Calculated properties

H interstitial in amorphous InGaZnO$_{4}$ (cooling rate 3 K/ps), N = 168 atoms, sample 3, E$_{F}$ − E$_{CBM}$ = 0, with respect to ½H$_{2}$ by DD-PBE0 (remark: a learned potential made the glass; not checked against measurements) → formation energy at the most stable site (charge +1) -0.44 eV, formation energy at the most stable site (charge -1, counting only the hydride at -1) 0.53 eV, formation energy at the most stable site (charge -1, as a hydroxyl beside two trapped electrons) -0.17 eV